yttrium sesquiselenide (Y2Se3) in R-3c / B3PW91 / c33 87.30 GPa / c44 28.51 GPa / Poisson's ratio (Voigt–Reuss–Hill average) 0.333 / longitudinal wave velocity of the polycrystalline aggregate 4.438 km/s / polycrystalline shear wave velocity 2.220 km/s / θD from the mean sound velocity 241.7 K
CaAg2Sn in Fm-3m / HSE06 hybrid DFT / atomic volume 21.8 Å^3/atom
Ag2PbTe3 in Imm2 / HSE06 hybrid DFT / DOS within ~0.2 eV of EF 0.105 states/eV per atom
ZrNbAs in I4/mmm, biaxially strained by +1.6% in the (001) plane / r2SCAN meta-GGA / cell length a 3.968 Å / lattice constant c 14.38 Å / calculated density 7.600 g/cm3 / mean nearest-neighbour distance 2.774 Å / minimum distance from Nb to its nearest neighbors 2.791 Å / maximum first-shell Nb–neighbour separation r_max 2.806 Å
NaMgAs in P4/nmm / DFT (PBEsol) / highest phonon frequency at q = 0 for the cell used in the calculation 309.8 cm-1
indium(II) selenide (InSe) in C2/m, -3% [001] uniaxial strain / vdW-DF2 (remark: without LO-TO splitting) / top zone-centre optical mode 188 cm-1 [expt.: unstrained InSe (γ (3R), R3m): highest zone-centre phonon 225 cm⁻¹ (single crystal, A1 nonpolar mode, Raman scattering)]
Mo3Al5 in Cmmm / GAM / θD from the mean sound velocity 516.0 K
Na2BiSbSe4 in P2/m / LMBJ / calculated energy gap 1.34 eV
CaAuSi in P-6m2 / r2SCAN meta-GGA / enthalpy of formation -0.71 eV/atom
Mg4ZnO5 in I4/m / DFT-LDA / enthalpy of formation -2.88 eV/atom
WMo2 in P-1, biaxially strained by -1.5% in the (010) plane / PET-MAD-S 1.6 (machine-learned potential) (remark: without LO-TO splitting) / top zone-centre optical mode 230 cm-1
GaSnIO6 in P312 / SevenNet-l3i5 (machine-learned potential) / lowest zone-center optical phonon frequency (negative if imaginary) 85.77 cm-1
Sc3InN4 in Pmmn / DFT (PBEsol) / calculated energy gap 0.54 eV
La2Ru2Zn in Immm / MACE-MPA-0 (machine-learned potential) / enthalpy of formation -0.29 eV/atom
CsKNaAs in P-3m1, fixed CsKNaP cell / HSE06 hybrid DFT / calculated min. direct gap 0.668 eV
Cs2NaRhF6 in Fm-3m, biaxially strained by +1.5% in the (001) plane / HSE06 hybrid DFT / calculated min. direct gap 4.377 eV